Computed values

orthorhombic indium(III) antimonide in Cmcm, cobalt replacing indium (CoIn) (site 1 of 2), x_Co = 16.7% | DFT (r2SCAN) (remark: doubtful: the cells may differ in a second way, such as a distortion that only some of them made, so their differences needn't come from the stated change) | mean distance from the doped site to its 8 nearest neighbours: 3.129 Å | change in volume per atom: -3.540 %